Computed values

With DFT (PBEsol), we obtain for TiCoPtAl (P4mm) (on the lattice of TiRuPtAl) a magnetization M of 0.19 μ_B/atom.
With DFT (PBEsol), we obtain for CoPtCuNi (P4mm) a magnetization M of 0.61 μ_B/atom.
Calculations on tetragonal Zr2NbN3 (#139) (uniaxial [001] strain of +0.5%) with SevenNet-0 (machine-learned potential) yield a mean atomic volume of 12.0 Å³/atom.
Calculations on trigonal BaGa2H2 (#164) with SCAN yield a mean density of states in a window of roughly ±0.2 eV centred on EF of 0.053 states/eV per atom.
Calculations on orthorhombic LiC (#71) (+4.5% biaxial strain parallel to (001), zero out-of-plane strain) with MACE-MPA-0 (machine-learned potential) yield a total energy per atom referenced to zero strain of 21.25 meV/atom and an avg. in-plane stress (+ = tension) of 5.258 GPa.
With r2SCAN meta-GGA, we obtain for rhombohedral SbFeO3 (#160) (uniaxial [0001] strain of +1.5%) an average transverse strain of -0.173 %.
With GFN1-xTB (tight binding), we obtain for Al3PAs2 (P3m1) (on the lattice of Ga3PAs2) a Hill-averaged shear modulus GH of 26.05 GPa, an aggregate Young's modulus Y (VRH) of 64.76 GPa, an elastic stiffness constant C11 of 82.00 GPa, an elastic stiffness constant C12 of 27.94 GPa, an elastic stiffness constant C13 of 19.09 GPa and an elastic stiffness constant C33 of 82.12 GPa.
With DFT (PBEsol), we obtain for monoclinic BaCaGa2Bi2 (#10) (ε = +2.4% along [100], all other strain components zero) a nearest-neighbor distance averaged over all atoms of 2.893 angstrom, a minimum first-shell coordination distance d_min of Ba of 3.691 angstrom and a longest Ba–neighbour distance in the first coordination sphere of 3.741 angstrom.